DFT-r2SCAN run on Ru2Al3 in I4/mmm, Na migration by the vacancy mechanism, on Ru's site, paired with a vacancy of Ru finished: m_Na, lowest-energy state = 0 Bohr magnetons, defect relaxation volume in the ground state = 7.8 Å3, shortest Na-Al distance in the lowest-energy state = 2.63 Å, shortest Na-Ru distance in the lowest-energy state = 3.12 Å
DFT-r2SCAN run on Si2 W1 in I4/mmm, added Na atom, Si-site kick-out, with the displaced Si kept in the cell finished: magnetic moment on the Na atom = 0 Bohr magnetons, defect relaxation volume = 22.8 Å3, minimum Na-Si distance = 2.22 Å, minimum Na-W distance = 2.50 Å